compound; symmetry; system; theory; remark; formation energy with Fermi level in mid gap [eV]
AgCd2InS4; I-42m; Cd_Ag defect, in the growth that favours it most; r²SCAN+rVV10 with HSE06 band edges; -; 0.09
CaPt3O6; Cmmm; C on O's site, site 8p at 0.21 0.37 0, in the growth that favours it most; r²SCAN with HSE06 band edges; further charges may be stable; 4.76
HgIn4As4Se; R3m; Vac_In defect, site 3a at 0 0 0.6, in the growth that favours it most; r²SCAN+rVV10 with HSE06 band edges; -; 2.24
BaSc2Si3O10; P21/m; interstitial H, in the growth that favours it most; r²SCAN with HSE06 band edges; -; 1.44